Computed values

gas-phase reaction Ti(vinyl)(OMe)3 → Ti(OMe)3 + vinyl
functional: a collision-limit estimate on PBE0-D3(BJ)
remark: not checked against measurements
log10 of an upper bound on the high-pressure rate constant in s⁻¹ (200 °C): -9.5
log10 of an upper bound on the high-pressure rate constant in s⁻¹ (300 °C): -4.4
log10 of an upper bound on the high-pressure rate constant in s⁻¹ (400 °C): -0.8

a-Al2O3 surface, F surface density 7.2 nm⁻², ligand transfer F* + AlH(CH3)2 → H* + AlF(CH3)2, which hands H to a top Al atom (originally bonded to 2 O and 2 F), 1.11 nm² cell
functional: rev-vdW-DF2//r2SCAN+rVV10
remark: not checked against measurements; one patch of a glass that a learned potential made; the surface is metastable, as it has a lower form
energy of the most strongly bound state found (relative to the separated reactants): -2.23 eV
reaction energy (from the most strongly bound state found to the separated products): 2.03 eV

wurtzite ZnO, zinc-site aluminum next to zinc-site silver, charge 0, C1 symmetry, local vibrational mode: the 2nd highest of 8
functional: r²SCAN
remark: its lab check passed, but had no case like this
harmonic wavenumber: 692 cm-1

tetragonal P42/nmc phase of HfO2 with 3.12% of the O sublattice left vacant without charge compensation, clamped to the polar phase's (001) plane at -2% biaxial strain, in its own lowest orientation, Hf32O62 cell
functional: GGA-PBEsol
remark: the same calculation in r2SCAN+rVV10 missed its lab check
energy relative to the polar Pca21 film: 61.8 meV per formula unit

amorphous In-Zn oxide (In:Zn = 2:1), O atom (neighbours Zn at 2.00 Å (which has 4 O), In at 2.08 Å (3 O), In at 2.10 Å (4 O); 3.73 Å from the defect) at an O vacancy holding one H (charge 0; as H on metal; the missing O was bonded to 2 In and 2 Zn; nearest metals Zn at 1.8 Å, Zn at 2.1 Å, In at 2.5 Å, In at 2.8 Å and In at 3.1 Å)
functional: LAK on r2SCAN geometries
remark: not checked against measurements; a learned potential made the glass; it may ionize in a larger cell; this form is never the stable one in HSE06
isotropic ¹⁷O hyperfine coupling: -74.0 MHz
principal ¹⁷O hyperfine value (smallest in size): -59.0 MHz
principal ¹⁷O hyperfine value (middle in size): -59.0 MHz
principal ¹⁷O hyperfine value (largest in size): -103 MHz

the reaction Rh(C2H4)2(Cp)* → Rh(cyclo[CCHCHCHCH])(C2H4)2* + H* on Rh(211) precovered with 11.2 H per nm², 1.78 nm² cell
functional: optB88-vdW//rev-vdW-DF2
remark: the same calculation in rev-vdW-DF2 missed its lab check on clean surfaces' barriers; an adsorbate's ring lies on the surface, and has nearly left its metal; an adsorbed state may be short-lived
activation barrier from the adsorbed reactant: 0.75 eV

interstitial Si near the interface of Si4O5N2 on Si(001), 1.6 Å into the Si from interface 1, bonded to 1 N + 1 O + 1 Si at charge +2, bonded to 2 Si at charge -1, Fermi level at the VBM of Si, against Si
functional: r²SCAN
remark: one site in one model; the defect moves or rebonds away from this site; not checked against measurements
formation energy (charge +1): 2.99 eV
formation energy (charge 0): 2.01 eV

homogeneous gas reaction Pt(CH3)2(CO)2 + Cl → Pt(CH2)(CH3)(CO)2 + HCl (abstraction by Cl)
functional: r2SCAN-D4//ωB97X-D3(BJ)
remark: the same calculation in ωB97M-V missed its lab check on activation energies; the saddle lies below the separated products
activation enthalpy at 298 K (from separated reactants, doublet path): -59.1 kJ/mol